Computed values

r2SCAN+rVV10 run on TmTe3 [Cmcm] finished: avg. Bader vol. (Tm) = 16.3 Å3, avg. Bader vol. (Te) = 33.6 Å3
r2SCAN+U run on Li4Mn3V(PO4)4 [Pm] finished: avg. Bader vol. (Li) = 3.1 Å3, avg. Bader vol. (Mn) = 10.4 Å3, avg. Bader vol. (V) = 10.9 Å3, avg. Bader vol. (P) = 2.8 Å3, avg. Bader vol. (O) = 14.6 Å3
r2SCAN+rVV10 run on C15H30O4 [P1] finished: avg. Bader vol. (C) = 7.7 Å3, avg. Bader vol. (H) = 5.9 Å3, avg. Bader vol. (O) = 15.5 Å3
r²SCAN run on RbSiH5 [Ima2] finished: avg. Bader vol. (Rb) = 27.5 Å3, avg. Bader vol. (Si) = 5.2 Å3, avg. Bader vol. (H) = 11.6 Å3
r²SCAN run on CoRhIr2 [I-4m2] finished: avg. Bader vol. (Co) = 9.5 Å3, avg. Bader vol. (Rh) = 13.4 Å3, avg. Bader vol. (Ir) = 15.3 Å3
r²SCAN run on YNb3Fe8 [P3m1] finished: avg. Bader vol. (Y) = 13.6 Å3, avg. Bader vol. (Nb) = 16.0 Å3, avg. Bader vol. (Fe) = 14.0 Å3
r²SCAN run on Sr2Pd3CuAs4 [P-4m2] finished: avg. Bader vol. (Sr) = 18.2 Å3, avg. Bader vol. (Pd) = 20.0 Å3, avg. Bader vol. (Cu) = 15.1 Å3, avg. Bader vol. (As) = 21.5 Å3
r2SCAN+U+rVV10 run on Fe5(TeO3)6Cl2 [P1] finished: avg. Bader vol. (Fe) = 8.0 Å3, avg. Bader vol. (Te) = 16.9 Å3, avg. Bader vol. (Cl) = 25.4 Å3, avg. Bader vol. (O) = 13.4 Å3
r2SCAN+rVV10 run on CaYCuTeSe2 [Cmcm] finished: avg. Bader vol. (Ca) = 14.6 Å3, avg. Bader vol. (Y) = 15.2 Å3, avg. Bader vol. (Cu) = 14.9 Å3, avg. Bader vol. (Te) = 38.6 Å3, avg. Bader vol. (Se) = 34.0 Å3
r²SCAN run on Ba2Mg12Si7 [P-3] finished: avg. Bader vol. (Ba) = 27.7 Å3, avg. Bader vol. (Mg) = 7.3 Å3, avg. Bader vol. (Si) = 45.9 Å3
r²SCAN run on Sr2(HF)2(HF2)2(PF6)F [P4122] finished: avg. Bader vol. (Sr) = 16.1 Å3, avg. Bader vol. (P) = 2.1 Å3, avg. Bader vol. (H) = 0.9 Å3, avg. Bader vol. (F) = 15.4 Å3
r2SCAN+rVV10 run on CsHoMgCl6 [P312] finished: avg. Bader vol. (Cs) = 39.0 Å3, avg. Bader vol. (Ho) = 14.6 Å3, avg. Bader vol. (Mg) = 5.5 Å3, avg. Bader vol. (Cl) = 34.0 Å3
r²SCAN run on TaFeCoZn [F-43m] finished: avg. Bader vol. (Ta) = 14.2 Å3, avg. Bader vol. (Fe) = 12.9 Å3, avg. Bader vol. (Co) = 13.2 Å3, avg. Bader vol. (Zn) = 12.0 Å3
r²SCAN run on Cu4SiP8 [I41/a] finished: avg. Bader vol. (Cu) = 13.5 Å3, avg. Bader vol. (Si) = 8.3 Å3, avg. Bader vol. (P) = 18.7 Å3
r²SCAN run on Sc2HfCu4Si4 [Immm] finished: avg. Bader vol. (Sc) = 10.5 Å3, avg. Bader vol. (Hf) = 14.8 Å3, avg. Bader vol. (Cu) = 13.5 Å3, avg. Bader vol. (Si) = 18.0 Å3
r²SCAN run on BaZn5 [Cmcm] finished: avg. Bader vol. (Ba) = 27.3 Å3, avg. Bader vol. (Zn) = 18.1 Å3
r²SCAN run on Ce2O2Te [I4/mmm] finished: avg. Bader vol. (Ce) = 19.5 Å3, avg. Bader vol. (O) = 13.4 Å3, avg. Bader vol. (Te) = 42.0 Å3
r2SCAN+rVV10 run on K3Ac3PuSe8 [R-3m] finished: avg. Bader vol. (K) = 22.4 Å3, avg. Bader vol. (Ac) = 26.3 Å3, avg. Bader vol. (Pu) = 20.4 Å3, avg. Bader vol. (Se) = 42.8 Å3
r²SCAN run on double perovskite Sr2CaUO6 finished: avg. Bader vol. (Sr) = 17.1 Å3, avg. Bader vol. (Ca) = 11.6 Å3, avg. Bader vol. (U) = 14.0 Å3, avg. Bader vol. (O) = 15.5 Å3
r²SCAN run on PdZnInGa [Cm] finished: avg. Bader vol. (Pd) = 19.4 Å3, avg. Bader vol. (Zn) = 14.7 Å3, avg. Bader vol. (In) = 19.7 Å3, avg. Bader vol. (Ga) = 17.2 Å3
r²SCAN run on Ti6FeAl2 [P-62m] finished: avg. Bader vol. (Ti) = 13.0 Å3, avg. Bader vol. (Fe) = 20.8 Å3, avg. Bader vol. (Al) = 23.2 Å3
r2SCAN+rVV10 run on Sn4Se3S [P2/c] finished: avg. Bader vol. (Sn) = 23.3 Å3, avg. Bader vol. (Se) = 29.9 Å3, avg. Bader vol. (S) = 27.0 Å3
r2SCAN+U run on VP2O6 [C2/c] finished: avg. Bader vol. (V) = 10.2 Å3, avg. Bader vol. (P) = 2.8 Å3, avg. Bader vol. (O) = 14.7 Å3
r2SCAN+rVV10 run on C20H20N2O6 [P-1] finished: avg. Bader vol. (C) = 9.2 Å3, avg. Bader vol. (H) = 5.4 Å3, avg. Bader vol. (O) = 15.7 Å3, avg. Bader vol. (N) = 13.4 Å3